DFT results

Crystal & Symmetry & Case & Functional & Remark & Result & lab value \\
\hline
ordered Zn₀.₂₅Cd₀.₇₅P₂ & C222 & - & PBEsol & - & mixing enthalpy with respect to I4122 CdP₂ and I4122 ZnP₂ 3.528 meV/atom & - \\
AuCuSn8 & C222 & - & revPBE & - & DOS within ~0.4 eV of EF 0.420 states/eV per atom & - \\
InGaP2 & R-3m & neutral Ga-on-P antisite, 28-atom cell, from the pure elements & MACE-MPA-0 (machine-learned potential) & - & defect formation enthalpy ΔHf 0.0 eV & - \\
rutile germanium dioxide & P4₂/mnm & neutral oxygen-site vacancy (V_O), 24-atom cell, O-rich growth conditions & PW91 & doubtful: it includes the strain energy of another functional's geometry & defect formation enthalpy ΔHf 4.4 eV & - \\
LuScTa2O8 & P2 & Nb substituting for Ta (site 1 of 2), 1 in 4 & PBE & - & unit-cell parameter a 4.904 Å; lattice constant b 5.755 Å; unit cell dimension c 5.176 Å; doped-site bond distance d_avg, averaged over the 6 nearest neighbours 2.023 Å; change in average atomic volume -0.013 % & - \\
ordered MgSe₀.₂₅Te₀.₇₅ & P3m1 & (112̄0) face, thickness t = 11.3 Å & PBE & - & calculated direct band gap 2.475 eV & - \\
CsLiSO₄ (cesium lithium sulfate) & P6₃ & neutral oxygen-site vacancy (V_O) (5-fold site), supercell size: 28 atoms & PBEsol & - & calculated largest gap near EF 3.746 eV; calculated energy separation between the highest filled and lowest empty states 3.746 eV & - \\
ordered CdIn₀.₅Ga₁.₅S₄ & C2 & - & LDA & - & mh* (harmonic average over directions) 0.516 m₀ & - \\
MoSe2 & - & V substituting for Mo in a sheet, 25% V & LDA (VWN) & doubtful & total magnetic moment per cell 0.500 Bohr magnetons; highest spin magnetic moment among all atomic sites 0.217 Bohr magnetons & - \\
Cu2InAlO4 & P-3m1 & neutral Al-on-In antisite, 32-atom cell, from the pure elements & PBE & doubtful: it includes the strain energy of another functional's geometry & defect formation enthalpy ΔHf -4.5 eV & - \\
ordered Hf₀.₅Ti₀.₅S₂ & P3̄m1 & niobium at the titanium position (Nb_Ti), 1-in-4 replacement & HSE06 & doubtful & calculated largest gap near EF 0.418 eV; total magnetic moment per cell 1 Bohr magnetons; highest spin magnetic moment among all atomic sites 0.441 Bohr magnetons & - \\
Li2MgZrO4 & I-4m2 & (100) surface, 8.4 Å film & r2SCAN & - & E_vac − E_VBM 5.5 eV & - \\
Sn4S5Te2Se & Cm & - & r2SCAN & - & atomic volume 27 Å³ per atom & - \\
InAlP2 & P3m1 & Zn substituting for Al, 11.1% Zn & PBEsol & - & unit-cell parameter a 3.986 Å; unit cell dimension c 6.588 Å; doped-site bond distance d_avg, averaged over the 4 nearest neighbours 2.384 Å; change in average atomic volume -0.446 % & - \\
HfSi₄C₅ & I4̄ & (100) face, thickness t = 3.5 Å & PBE & - & work function Φ 4.3 eV & - \\
ordered PbTe₀.₅Se₀.₅ & - & 2D sheet & PBE & - & formation energy per atom -0.4 eV per atom & - \\
WZ gallium arsenide & - & zinc at the gallium position (Zn_Ga), 1-in-24 replacement & LDA & doubtful: it includes the strain energy of another functional's geometry & substitution energy E_sub 0.6 eV & - \\
CaPd₃O₄ & Pm3̄n & nitrogen at the oxygen position (N_O), 1-in-16 replacement & PBEsol & doubtful & DOS within ~0.4 eV of EF 0.249 states/eV per atom & - \\
TaW₂Mo₂ & C2/m & - & PET-OMat-S (machine-learned potential) & without LO-TO splitting & highest optical phonon frequency at Γ 229 cm⁻¹ & - \\
ordered Sn₀.₅Si₀.₅O₂ & Cmmm & (010) face, thickness t = 6.4 Å & LDA & - & E_vac − E_VBM 8.0 eV & - \\
rutile osmium dioxide & - & (001) face, thickness t = 11.2 Å & PBEsol & - & average nearest-neighbor distance ⟨dNN⟩ 1.918 Å; film thickness measured between the outermost atomic centers 9.324 Å; minimum atomic pair distance r_min 1.837 Å & - \\
MoAl₅ & P6₃22 & (101̄0) face, thickness t = 12.8 Å & r²SCAN+rVV10 & doubtful: it includes the strain energy of another functional's geometry & surface formation energy 2.3 J/m^2 & - \\
4H hexagonal silver & - & substitutional palladium impurity (Pd_Ag) (site 1 of 2), 1-in-36 replacement & PET-OMat-S (machine-learned potential) & - & substitution energy E_sub -0.2 eV & - \\
Fe4CoNi2 & R-3m & (0001) surface, 11.5 Å film & PBE & - & net spin moment 2.1 μB per atom & - \\
Pd3P & Pnma & (010) surface, 3.7 Å film & PBEsol & - & average nearest-neighbor distance ⟨dNN⟩ 2.287 Å; film thickness measured between the outermost atomic centers 2.664 Å; minimum atomic pair distance r_min 2.265 Å & - \\
HfZr & R-3m & Sc substituting for Hf, 25% Sc & r2SCAN & - & DOS within ~0.4 eV of EF 1.409 states/eV per atom & - \\
ScAlO₃ (scandium aluminate) & R3c & (112̄0) face, thickness t = 10.1 Å & PBE & - & E_vac − E_VBM 6.8 eV & - \\
ferrite (iron) & - & (001) face, thickness t = 9.9 Å & PBE & - & work function Φ 3.9 eV & work function = 4.4 eV ((001) face, approximate value) \\
Ta (tantalum) & Im3̄m & (111) face, thickness t = 4.7 Å & PBEsol & - & surface formation energy 3.0 J/m^2 & Ta (Im-3m): mean surface energy = 2.5 J/m² (solid-vapor, at the melting point) \\
ordered Hf₀.₇₅Zr₀.₂₅N & Pm3̄m & - & PBE & - & transverse wave speed cT in a polycrystalline solid 3.590 km/s; θD from the mean sound velocity 521.9 K & - \\
ordered AlP₀.₅As₀.₅ & R3m & neutral phosphorus on the arsenic site (P_As), +4.5% biaxial strain in the (0001) plane (cubic {111}), 28-atom supercell & PBEsol+D3(BJ) & - & calculated largest gap near EF 1.134 eV; calculated energy separation between the highest filled and lowest empty states 1.134 eV & - \\
MnCoP & P-62m & - & r2SCAN & - & net spin moment 1.0 μB per atom & MnCoP (Pnma): saturation moment per atom = 1 μB (approximate) \\